[MACE-MPA-0+D3(BJ) (machine-learned potential)] Ge2Se6Sn (space group C2/c, monoclinic): heat of formation = -0.3 eV atom⁻¹
[GGA-PBEsol] Cu2O5Sr3 (space group Immm, orthorhombic): heat of formation = -2.0 eV atom⁻¹
[r²SCAN] GaAlAsBi (space group R3m): heat of formation = -0.2 eV atom⁻¹
[HSE] Ge2Pt2Rh (space group P-3m1, trigonal): heat of formation = -0.4 eV atom⁻¹
[GGA-PBEsol] As4BeSi2Sr (space group I-4, tetragonal) (remark: doubtful: it relaxed to a cell whose proportions differ from the given one's by over 8%): heat of formation = -0.1 eV atom⁻¹
[MS-PBEl] BaBiSbO6 (space group P312): heat of formation = -1.6 eV atom⁻¹
[PET-OMAD-S+D3(BJ) (machine-learned potential)] La4S3Sb2 (space group P-3m1, trigonal): heat of formation = -1.6 eV atom⁻¹
[RPA@r2SCAN] Y3N2 (space group R-3m): heat of formation = -1.5 eV atom⁻¹
[r²SCAN] RbNaBr2 (space group P4/nmm): heat of formation = -1.9 eV atom⁻¹
[r2SCAN-L] MoS4Zr (space group Cm, monoclinic) (remark: doubtful: it includes the strain energy of another functional's geometry): heat of formation = -1.1 eV atom⁻¹
[WC] CsLiS2Zn (space group I-4m2, tetragonal): heat of formation = -1.2 eV atom⁻¹
[MS0] SnTi2 (space group P6_3/mmc, hexagonal): heat of formation = -0.4 eV atom⁻¹
[PET-OMAD-S (machine-learned potential)] Al2As3GaInSb (space group Cm, monoclinic): heat of formation = -0.3 eV atom⁻¹
[HSE] Ga4MgSr (space group P6/mmm, hexagonal): heat of formation = -0.3 eV atom⁻¹
[HSE] Zr3SiSe (space group Cmcm): heat of formation = -1.0 eV atom⁻¹
[r2SCAN+rVV10] BaLi2Se2 (space group P-3m1, trigonal): heat of formation = -1.8 eV atom⁻¹
[LDA] Hf2IrO8Ta (space group Cmm2, orthorhombic) (remark: doubtful: it includes the strain energy of another functional's geometry): heat of formation = -3.0 eV atom⁻¹
[LDA] AlGaO3 (space group R-3, rhombohedral): heat of formation = -2.8 eV atom⁻¹
[r²SCAN] LiLaRhSb (space group F-43m): heat of formation = -0.9 eV atom⁻¹
[r²SCAN] HgSb2S2Cl2 (space group C2/m): heat of formation = -0.5 eV atom⁻¹
[LDA] As2Ca (space group P2_1/m, monoclinic): heat of formation = -0.8 eV atom⁻¹
[PET-MAD-S 1.6 (machine-learned potential)] AsCl5Rb2 (space group I4mm, tetragonal): heat of formation = -1.6 eV atom⁻¹
[GGA-PBEsol] TiMoSi (space group P4/nmm): heat of formation = -0.5 eV atom⁻¹
[MS-PBEl] NbSc2Si2 (space group P4/mbm, tetragonal): heat of formation = -0.6 eV atom⁻¹